Crystal & Symmetry & Functional & Remark & top zone-centre optical mode [1/cm] \\
\hline
PbSn2SSe2 & P-3m1 & PBE & without LO-TO splitting & 194 \\
BiSb3SeTe5 & Cm & PET-MAD-S 1.6+D3(BJ) (machine-learned potential) & without LO-TO splitting & 177 \\